First-principles data

Formula  System  Theory  Mean Bader charge of Ti [e]  Mean Bader charge of Zr [e]  Mean Bader charge of O [e]
antipolar orthorhombic Pbca ZrO2 with a titanium cation fraction of 12.5%  in-plane cell vectors of the polar phase's (111) plane scaled by -2% biaxial strain, own orientation of lowest energy, one special quasi-random Zr28Ti4O64 cell  r2SCAN+rVV10  2.36  2.69  -1.32